Simulation summary

## L21 Rh₂NiSn
r²SCAN results
Rh 4d partial density of states at the Fermi level per eV per Rh atom: 0.46
Ni 3d partial density of states at the Fermi level per eV per Ni atom: 1.00
Sn 5s partial density of states at the Fermi level per eV per Sn atom: 0.008
Sn 5p partial density of states at the Fermi level per eV per Sn atom: 0.10